Computed values

With MS-PBEl, we obtain for Sr4Sc2C [I41/amd] (remark: doubtful: it includes the strain energy of another functional's geometry) a formation energy of 0.5 eV per atom.

With HSE06 hybrid DFT, we obtain for Ta$_2$W$_2$Ir [I4/mmm] a formation energy of -0.3 eV per atom.

With MACE-MPA-0 (machine-learned potential), we obtain for Mn2GeBr6 [P-31c] (remark: doubtful: it includes the strain energy of another functional's geometry) a formation energy of -0.9 eV per atom.

With mBEEF, we obtain for Sc$_3$CoAl [P6$_3$/mmc] (remark: doubtful: it includes the strain energy of another functional's geometry) a formation energy of -0.3 eV per atom.

Calculations on In$_2$VAsO$_8$ [I$\bar{4}$] with r2SCAN meta-GGA yield a formation energy of -1.9 eV per atom.

With HSE06 hybrid DFT, we obtain for Rb$_2$LaYO$_4$ [P2/m] a formation energy of -2.8 eV per atom.

With PET-OMat-S (machine-learned potential), we obtain for Sn$_2$MoS$_2$Se$_4$ [P3m1] (remark: doubtful: it includes the strain energy of another functional's geometry) a formation energy of -0.2 eV per atom.

Calculations on CrPt$_3$ [I4/mmm] with mBEEF (remark: doubtful: it includes the strain energy of another functional's geometry) yield a formation energy of -0.3 eV per atom.

With RPA@r2SCAN, we obtain for W2RuAg [P4/mmm] a formation energy of 0.5 eV per atom.

With r2SCAN meta-GGA, we obtain for Ca$_5$In$_4$Sn [P4/mmm] a formation energy of -0.6 eV per atom.

With r2SCAN+D4, we obtain for Ag$_9$Cu [P4/m] (remark: doubtful: it includes the strain energy of another functional's geometry) a formation energy of 0.0 eV per atom.

With r2SCAN+D3(BJ), we obtain for SbAsTe$_3$ [C2/m] a formation energy of 0.0 eV per atom.

Calculations on FeAg$_3$F$_7$ [Cmmm] with DFT (PBEsol) yield a formation energy of -1.4 eV per atom.

Calculations on C$_{22}$H$_{12}$Se$_4$ [P$\bar{1}$] with rVV10 yield a formation energy of 0.0 eV per atom.

Calculations on MgAl2GeO6 [R-3] with BLYP yield a formation energy of -2.6 eV per atom.

Calculations on In$_5$N$_2$P$_2$Sb [I$\bar{4}$m2] with HSE06 hybrid DFT (remark: doubtful: it includes the strain energy of another functional's geometry) yield a formation energy of 0.1 eV per atom.

Calculations on C$_7$H$_5$Bi [Pc] with PET-OMAD-S+D3(BJ) (machine-learned potential) yield a formation energy of 0.4 eV per atom.

Calculations on MgHg5SeTe5 [P3m1] with DFT (PBEsol) yield a formation energy of -0.3 eV per atom.

With HSE06 hybrid DFT, we obtain for Hf$_2$Ti$_2$MoIr$_3$ [I$\bar{4}$m2] (remark: doubtful: it includes the strain energy of another functional's geometry) a formation energy of -0.9 eV per atom.

Calculations on Ni$_9$ZnAs$_2$ [P4/mmm] with SevenNet-0 (machine-learned potential) yield a formation energy of -0.1 eV per atom.

With r2SCAN meta-GGA, we obtain for IrRu$_4$Ag [P3m1] a formation energy of 0.1 eV per atom.

Calculations on L12 LaPd3 [Pm-3m] with HSE06 hybrid DFT yield a formation energy of -1.0 eV per atom.

Calculations on Ru2AgCu5 [P3m1] with DFT (PBEsol) yield a formation energy of 0.2 eV per atom.

With SCAN+rVV10, we obtain for CaSiN2 [I-42d] a formation energy of -1.5 eV per atom.

With DFT (PBEsol), we obtain for CaIn2 [R-3m] a formation energy of -0.3 eV per atom.

With HSE06 hybrid DFT, we obtain for Sc$_6$O [P$\bar{3}$1m] (remark: doubtful: it includes the strain energy of another functional's geometry) a formation energy of -0.9 eV per atom.

Calculations on TaPCl [Cm] with HSE06+D3(BJ) (remark: doubtful: it includes the strain energy of another functional's geometry) yield a formation energy of -0.6 eV per atom.

Calculations on HfTi5C2 [Pm] with DFT (PBEsol) yield a formation energy of -0.4 eV per atom.

Calculations on C$_4$H$_9$PO$_4$Te [Pc] with r2SCAN+rVV10 yield a formation energy of -0.4 eV per atom.

Calculations on TaNbCN [Cm] with BLYP (remark: doubtful: it includes the strain energy of another functional's geometry) yield a formation energy of -0.9 eV per atom.

Calculations on Rb$_2$HCl [P4/mmm] with DFT-LDA yield a formation energy of -1.3 eV per atom.

With AM05, we obtain for Y2Ag4In3 [P-3m1] (remark: doubtful: it includes the strain energy of another functional's geometry) a formation energy of -0.3 eV per atom.